Computed values

Within rMS-RPBEl, SnPt2S2Te3Se in No. 8 (remark: doubtful: it includes the strain energy of another functional's geometry) is found to have an energy of mixing from SnPt2S2Se4 and SnPt2S2Te4 in the C2/m structure of 18.25 meV/atom.